Computed values

* hexagonal TiV3S8 [P63mc, hexagonal]: r2SCAN ⟨q_Bader⟩(Ti) 1.84 e, ⟨q_Bader⟩(V) 1.60 e, ⟨q_Bader⟩(S) -0.83 e
* MgPaUO6 [P-31c]: r2SCAN U magnetic moment 0.90 μ_B
* monoclinic La4BiAsTe2 [P2/m, monoclinic]: r2SCAN+rVV10 occupied Bi 6p band center relative to the Fermi level -2.30 eV, As 4s orbital occupancy per atom 1.5, occupied As 4s band center relative to the Fermi level -10.60 eV, As 4p orbital occupancy per atom 3.8, occupied As 4p band center relative to the Fermi level -2.63 eV, Te 5s orbital occupancy per atom 1.6
* RbPdHBr6 [P-1]: r2SCAN+rVV10 effective mass of holes at an angle of 20° to [110] 0.85 m_0, hole effective mass at 9° from the c axis 1.8 m_0
* monoclinic PdGeSeS2 [C2/m, monoclinic]: r2SCAN+rVV10 electron effective mass along b 0.31 m_0, electron effective mass along a direction 3° from the reciprocal axis c* 0.37 m_0, electron effective mass in a direction tilted 3 degrees from the a axis 1.7 m_0
* monoclinic NbFePt4 [C2/m, monoclinic]: r2SCAN electric field gradient V_zz at Nb 4.26 ×10²¹ V/m², η_Q(Nb) 0.57, Nb quadrupolar coupling magnitude 33.0 MHz, Nb NQR frequency ν_NQR (highest line) 5.34 MHz, electric field gradient V_zz at Fe -3.75 ×10²¹ V/m², η_Q(Fe) 0.37
* monoclinic CoBrF [C2/m, monoclinic]: HSE06 calculated band gap 3.62 eV
* rhombohedral Ba2Pt6ZnB [R-3m, rhombohedral]: r2SCAN lightness (L*) 77, colour parameter a* 1, CIELAB b* 2, CIELAB chroma 2
* tetragonal ScHfCuZn [P4mm, tetragonal]: r2SCAN formation energy per atom -0.23 eV per atom
* triclinic Sr2AtO6H [P1, triclinic]: HSE06 calculated minimum direct energy gap 3.02 eV, calculated electronic band gap E_g with SOC included 2.95 eV, calculated SOC-corrected minimum direct gap 3.07 eV
* orthorhombic V3Ru2Pt3 [Immm, orthorhombic]: r2SCAN bulk modulus K 234 GPa
* CuZn4Al [Fmmm]: r2SCAN unscreened Drude ħω_p 6.27 eV, minimum unscreened plasma energy over polarizations 5.74 eV, energy of the lowest-lying plasmon 12.74 eV, plasmonic FOM (−Re ε/Im ε) at 633 nm 0.61, opaque-surface solar absorptance α_sol 24 %, light transmittance τ_v of a 10 nm layer 11 %